DFT results

Crystal  System  Method  Valence band maximum below the vacuum level [eV]
(100)-oriented wurtzite-derived beta-copper gallium oxide surface  O-terminated, with Ga, O and Cu beneath, from the bulk band edges  HSE06  6.2